Calculated properties

trigonal Al3Ga2ScN6 [P3m1], S substitutional on N (site 4 of 6), site fraction 1/18; r²SCAN+rVV10; cell spin magnetic moment 1 μB; maximum local spin moment 0.059 μB
hexagonal GaAuZr [P-6m2], (11-20)-oriented surface, 6.5 Å thick film; r²SCAN+SOC; E_vac − E_F 4.50 eV